Simulation summary

PET-OMat-S (machine-learned potential) gives AlGaInSb₃ in P3m1 a bulk elastic modulus of 42 GPa.